zinc-blende gallium(III) arsenide, defect pair of an As vacancy and a substitutional Se impurity at the As site; HSE06 (remark: the host may rearrange around Se_As–v_As(0); Se_As–v_As can rearrange into a lower defect; v_As can rearrange into a lower defect); binding energy (energy released on pairing) for Se<sub>As</sub><sup>+</sup> + V<sub>As</sub><sup>-</sup> ⇌ (Se<sub>As</sub>–V<sub>As</sub>)<sup>0</sup>: 0.53 eV
β-silver metavanadate (100) surface (Cm, no. 8), terminated by half a plane of Ag, with O beneath, from the bulk band edges; r2SCAN; ionization potential: 6.73 eV
monoclinic KBOF<sub>2</sub> (P2<sub>1</sub>/c, no. 14), substitutional Si impurity at the B site, site 4e, (x, y, z) = (0.35, 0.23, 0.87), μ limit with the lowest defect E<sub>form</sub>; r²SCAN with HSE06 band edges; charge-state +1 formation energy (E<sub>F</sub> at the VB maximum): -3.27 eV; charge-state 0 formation energy (E<sub>F</sub> at the VB maximum): 2.59 eV; charge-state -1 formation energy (E<sub>F</sub> at the VB maximum): 8.15 eV
triclinic Ta<sub>2</sub>VF<sub>12</sub> (010) surface (P-1, no. 2), terminated by half a plane of F, with Ta, half a plane of F and V beneath, from the bulk band edges; HSE06; ionization potential: 6.81 eV
anosovite-type tantalum(V) nitride, Li interstitial defect, at the chemical potentials of the host's decomposition phases; r²SCAN with HSE06 band edges; charge-state +1 formation energy (E<sub>F</sub> at the VB maximum): -1.33 eV; charge-state 0 formation energy (E<sub>F</sub> at the VB maximum): 0.91 eV
InSe3 (P1), P on Se's site, site 1a at 0.98 0.73 0.35, in the growth that favours it most; r²SCAN+rVV10 with HSE06 band edges (remark: further charges may be stable); charge-state +1 formation energy (E<sub>F</sub> at the VB maximum): 0.51 eV; charge-state -1 formation energy (E<sub>F</sub> at the VB maximum): 1.32 eV
stannite copper zinc tin sulfide (101) surface, terminated by half a plane of Zn, with S beneath, from the bulk band edges; r2SCAN; electron affinity (EA): 4.75 eV
Hf2ZrPtAu2Al3 (Amm2), (010) surface, ending in Au over Hf; r2SCAN; WF: 4.45 eV
monoclinic barium hexahydroxocuprate(II) (P2₁/c), (010) facet, H termination above a half layer of O₄H₂ and BaH; r2SCAN; outward relaxation of surface H atoms relative to the slab center: -0.20 Å
hexagonal CaAgP (11-20) surface (P-62m, no. 189), terminated by half a plane of Ag, with 2 Ca beneath; r2SCAN; WF: 2.60 eV
cubic ordered In<sub>0.75</sub>Al<sub>0.25</sub>As (P-43m, no. 215), H interstitial defect; DD-RSH-CAM; E(+/-) - E<sub>VBM</sub>: 1.01 eV; E<sub>CBM</sub> - E(+/-): 0.14 eV
monoclinic ZnP<sub>2</sub>S<sub>6</sub> (C2/c, no. 15), S-on-Zn antisite; r²SCAN with HSE06 band edges (remark: further charges may be stable); number of unpaired electrons (q = +1): 1; number of unpaired electrons (q = 0): 0.00; number of unpaired electrons (q = -1): 1; number of unpaired electrons (q = -2): 0.00